monoclinic thallium silver rhodium chloride TlAg2RhCl8 in P2/m | r2SCAN+rVV10 | average Bader charge of Tl: 1.32 e | average Bader charge of Ag: 0.68 e | average Bader charge of Rh: 1.02 e | average Bader charge of Cl: -0.46 e
orthorhombic Zr4Cu3Ga intermetallic in Pmm2 | r²SCAN | net spin moment: 0.05 μB/atom
monoclinic barium lanthanum fluoride Ba2LaF7 in P21/c | r²SCAN | electron effective mass along a: 8.3 mₑ
VFeAs2 in Pmn21 | r²SCAN | plasma energy ħω_p: 1.37 eV | Fermi velocity vF (rms): 2.09 ×10⁵ m/s | product of electrical resistivity ρ and carrier mean free path λ: 60.3 ×10⁻¹⁶ Ω m² | min. plasma freq.: 1.25 eV | largest intraband plasma frequency: 1.49 eV | product of bulk resistivity and mean free path (ρ0λ) along the optimal axis: 51.7 ×10⁻¹⁶ Ω m²
rhombohedral La3Cd2Sb3O14 in R-3m | r²SCAN | valence-band separation Ev1 − Ev2: 0.00 eV
orthorhombic palladium rhodium telluride PdRhTe3 in Cmc21 | HSE06 | calculated bandgap energy: 0.00 eV
rhombohedral lithium yttrium tin sulfide Li3Y3SnS8 in R-3m | r²SCAN | mean atomic volume: 21.5 A^3/atom
orthorhombic silver cobalt palladium oxide AgCoPdO4 in Imma | r2SCAN+U | shear modulus: 47.3 GPa | E: 130 GPa | ν: 0.38 | density: 7.12 g/cm³ | bulk modulus: 173 GPa | elastic anisotropy (universal index): 0.47
CsAlThSe4 in P21/m | r2SCAN+rVV10 | formation energy per atom: -1.64 eV/atom
Ni4Au2Ge7 in C2/m | r²SCAN | energy width ΔE of the hyperbolic window: 0.00 eV | interband ε2 averaged over 800–2500 nm: 46
Sr2AuZn4Sn3 in P-4m2, 119Sn Mössbauer spectrum | r²SCAN | average isomer shift relative to CaSnO3 or SnO2: 1.88 mm/s
monoclinic Y2PdPt intermetallic in P21/m | r²SCAN | unscreened Drude plasma frequency ħω_p: 4.35 eV | minimum Drude plasma frequency over polarization directions: 3.33 eV | lowest plasmon energy: 11.82 eV | fraction of incident sunlight absorbed by an opaque specimen: 44 % | fraction of daylight transmitted by a 10-nm-thick film: 31 % | energy width ΔE of the hyperbolic window: 0.00 eV
Tl6I5Cl in C2/m | r2SCAN+rVV10 | calculated smallest direct gap: 2.24 eV | calculated band gap including spin-orbit coupling: 1.91 eV
IrPd3Al4 in R3 | r²SCAN | imaginary part of the dielectric constant due to interband transitions at 3 eV: 12 | imaginary part of the dielectric constant due to interband transitions at 5 eV: 7.6
tetragonal AmBrF in P4/nmm | r²SCAN | mean atomic volume: 21.7 A^3/atom
orthorhombic lanthanum copper nitride La4CuN in Pmmn | r²SCAN | unscreened Drude plasma frequency ħω_p: 2.58 eV | minimum Drude plasma frequency over polarization directions: 2.25 eV | lowest plasmon energy: 10.47 eV | negative of the ratio of the real to the imaginary part of the permittivity at 633 nm: 0.24 | fraction of incident sunlight absorbed by an opaque specimen: 43 % | fraction of daylight transmitted by a 10-nm-thick film: 35 %
Ca3Mg2Al in P4/mmm | r²SCAN | energy width ΔE of the hyperbolic window: 0.00 eV | interband ε2 averaged over 800–2500 nm: 20
hexagonal Sc2Co3Ga intermetallic in P63/mmc | r²SCAN | Co–Co nearest-neighbor distance: 2.38 angstrom | dNN(Co–Ga): 2.54 angstrom | dNN(Sc–Co): 2.89 angstrom
trigonal cesium silver plutonium chloride CsAgPuCl6 in P-31c | r2SCAN+rVV10 | 300 K effective density of valence-band states NV: 7.1e+20 per cm³ | splitting between the top valence band and the next same-spin band: 0.00 eV | separation of the valence-band edges of the two spin channels: 0.10 eV
monoclinic FrAg(NO3)2 in C2/m | r²SCAN | average volume of francium atoms by Bader partitioning: 40.5 Å3 | average volume of silver atoms by Bader partitioning: 21.1 Å3 | average volume of nitrogen atoms by Bader partitioning: 5.2 Å3 | average volume of oxygen atoms by Bader partitioning: 15.0 Å3
monoclinic indium gallium chromium fluoride InGaCrF6 in C2 | r2SCAN+U | 300 K effective density of valence-band states NV: 1.2e+21 per cm³ | splitting between the top valence band and the next same-spin band: 0.87 eV | separation of the valence-band edges of the two spin channels: 1.56 eV
orthorhombic Pr2Zn5Pb intermetallic in Cmcm | r²SCAN | shear modulus: 46.1 GPa | E: 114 GPa | ν: 0.24 | density: 7.97 g/cm³ | bulk modulus: 72.4 GPa | elastic anisotropy (universal index): 0.24
monoclinic rubidium chromium iodide RbCrI3 in C2/c | r2SCAN+U+rVV10 | dNN(Cr–I): 2.76 angstrom | dNN(Rb–I): 3.63 angstrom
monoclinic Co6(P3O10)(P2O7)2 in P21/m | r2SCAN+U | average volume of cobalt atoms by Bader partitioning: 9.5 Å3 | average volume of phosphorus atoms by Bader partitioning: 2.8 Å3 | average volume of oxygen atoms by Bader partitioning: 14.1 Å3